## Zn2InAl3O8 in Cm
DFT (PBE) results
E_form: -2.26 eV/atom

## Ca2NCl in R-3m, Ge on the N site (Ge(N)), 1 in 7
DFT (PBE) results
remark: doubtful: it includes the strain energy of another functional's geometry
substitutional energy: 3.42 eV

## ordered Cd0.2Hg0.8Se0.8Te0.2 in Imm2, (010) slab, 6.7 Å film
PBE+D3(BJ) results
VBM depth below vacuum: 5.16 eV

## TiCrC2 in R-3m
PET-OMat-S (machine-learned potential) results
elastic stiffness constant C44: 186.0 GPa
Poisson's ratio (Voigt–Reuss–Hill average): 0.210
isotropic aggregate VP: 9.054 km s⁻¹
speed of sound (shear waves, polycrystal): 5.482 km s⁻¹
θD from the mean sound velocity: 858.0 K

## Bi2SeS2 in Pnma
DFT (PBE) results
average volume per atom: 27.4 Å^3/atom

## MgZn2Te3 in P3m1
DFT-LDA results
remark: doubtful: it includes the strain energy of another functional's geometry
E_form: -0.51 eV/atom

## Hf2Zr2CN3 in R3m
RPBE results
DOS within ~0.4 eV of EF: 0.286 states/eV per atom

## ordered In0.5Ga0.5N in P3m1, C on the N site (C(N)) (site 3 of 6), 1 in 18
DFT (PBEsol) results
cell parameter a: 3.354 Å
c-axis lattice parameter: 16.57 Å
⟨dNN⟩ (dopant site, 4-fold coordination): 2.053 Å
volume change per atom: 0.417 %